First-principles data

polar HfO2 with a vacant four-coordinated site next to scandium and yttrium at a relative chemical potential Δμ(O) of −2 eV | VASP (HSE06 single points, Freysoldt) (remark: Fermi level 2 eV below the conduction edge) | defect formation energy (DFE) 2.26 eV